| Formula | Space group | Case | Functional | Remark | Vacuum work function [eV] |
|---|---|---|---|---|---|
| tetragonal CaBi intermetallic | P4/mmm | (110)-oriented surface, 5.2 Å film | BEEF-vdW | - | 4.0 |
| hexagonal Zr$_{4}$GaPN$_{2}$(11$\bar{2}$0) slab | P$\bar{6}$m2 | 8.3 Å film | DFT (PBEsol) | - | 3.2 |
| monoclinic Fe$_{2}$Zr$_{2}$CSi$_{2}$(100) slab | C2/m | 4.0 Å film | DFT (PBEsol) | - | 4.1 |
| In2Ga2S3Te3 | - | P substituting for S (site 1 of 3) in a sheet, 1 in 6 | DFT-LDA | doubtful | 5.8 |
| tetragonal CaZn$_{2}$Sn$_{2}$ intermetallic | I4/mmm | (100)-oriented surface, 4.5 Å film | DFT (PBEsol) | - | 3.9 |
| Sc3AuGa2 | P4/mmm | (110) surface, 7.2 Å film | SOGGA | - | 3.9 |
| hexagonal Zr$_{3}$Pt$_{2}$PdZn$_{3}$ intermetallic | P$\bar{6}$2m | (10$\bar{1}$0)-oriented surface, 18.6 Å film | SOGGA | - | 4.0 |
| tetragonal strontium gold nitride (Sr$_{4}$Au$_{2}$N) | I4/mmm | (100)-oriented surface, 5.1 Å film | DFT (r2SCAN) | - | 2.6 |